Simulation summary

Compound, Space group, System, Theory, Remark, Result
CH2N(ads) → CH2(ads) + N(ads) on Si-terminated PtSi(011) (axes b < a < c), -, -, r²SCAN+rVV10//rev-vdW-DF2, the same calculation in rev-vdW-DF2 missed its lab check; the surface itself rearranges; a much lower path may exist, E_a from the adsorbed reactant 2.42 eV
Zn(C2H5)Cl(ads) → Zn(C2H5)(ads) + Cl(ads) on the Ru(0001) surface, -, -, RPBE//rev-vdW-DF2, "no saddle, as the path falls straight to the products; a reactant or product has no intact minimum", "E_a,app along the proposed path (gas-phase reactant as reference) -0.38 eV"
amorphous InGaZnO4 of low density (5.24 g/cm³), -, "Zn atom (bonded to 4 O; 2.76 Å from the defect) at an O vacancy (charge 0; the missing O was bonded to 3 In and 1 Zn; nearest metals In at 1.5 Å, In at 2.0 Å, Zn at 2.8 Å, In at 2.8 Å and In at 3.3 Å)", LAK on r²SCAN geometries, such values missed their lab check; a learned potential made the glass, ⁶⁷Zn NMR quadrupolar coupling parameter C_Q 27.7 MHz
Ni6 cluster adsorbed on the bare TiN(111) surface with Ti termination, -, "best structure from the search, no reaction with the substrate", RPBE, the same calculation in r2SCAN+rVV10 missed its lab check; the slab's magnetism may be an artefact, per-atom energy with the bulk metal as zero -0.29 eV; binding energy per atom relative to free atoms (positive = bound) 4.42 eV; ΔE of fission into supported clusters of size 4 and 2 0.80 eV; ΔE of fission into supported clusters of size 3 and 3 0.65 eV
rhodium (Rh), Fm-3m, "B step edge (close-packed, triangular microfacet) on the (111) face, non-reconstructed, one atomic layer in height", LDA on rescaled PBEsol geometries, not checked against measurements; not resolved from the numerical error, "step-step interaction coefficient A (energy per unit length A/w², terrace width w) 194 meV Å"
CBr2⁻ + Cl dissociation channel of electron attachment to an isolated CClBr2 molecule, -, -, PBE0-D3(BJ)//ωB97X-D3(BJ), not checked against measurements, thermochemical threshold at 0 K 1.15 eV
w-indium nitride, -, "As replacing In (As_In), defect charge +2, conc. 1E20 cm-3, w/o free-carrier scattering, directional avg.", PBEsol (partly with r²SCAN force constants) + T-matrix and Boltzmann transport, the same calculation in r2SCAN missed its lab check on dopants that give free carriers; the defect's scattering is probably a little low; the host's gap nearly or wholly closes in this functional, κ_L at 200 K 91.5 W/m-K; κ_L at 400 K 46.5 W/m-K; κ_L at 600 K 31.6 W/m-K
titanium disilicide (TiSi2), Fddd, "Ni replacing Ti (Ni_Ti), cell axes in order of increasing length a, b, c", r2SCAN, not checked against measurements, "ΔE_f relative to the most stable Ni site (Ti-rich limit set by E_f = 0 for a native defect) 1.82 eV; ΔE_f relative to the most stable Ni site (Si-rich limit set by E_f = 0 for a native defect) 0.00 eV; formation energy above that of the most favorable Ni site, for chemical potentials at the middle of their allowed range 0.00 eV"
C40 NbSi2, P6222, -, PBEsol, not checked against measurements, squared Drude plasma frequency (ħω_p)² along a 9.15 eV²; squared Drude plasma frequency (ħω_p)² along c 15.7 eV²
PH3(ads) on clean Cu(111), -, molecularly adsorbed at 1.14 per nm², r²SCAN+rVV10, -, length of the shortest adsorbate-to-surface P-Cu bond 2.22 Å; largest adsorption-induced change in P-H bond length -0.006 Å
"(2,4-dimethylpentadienyl)(ethylcyclopentadienyl)ruthenium adsorbed on amorphous Si3N4 with 4.3 NH2 and 4.3 NH per nm²", -, "coverage 0.86 per nm², intact", r²SCAN+rVV10, "not checked against measurements; one small patch, and a learned potential made the glass; the surface is metastable, as it has a lower form", "adsorption energy, negative when adsorption is favourable -0.96 eV"
gas-phase dissociation SiMeF⁻ → SiF⁻ + CH3, -, -, ωB97M-V//ωB97X-D3(BJ), not checked against measurements, reaction energy for dissociation at 0 K 2.81 eV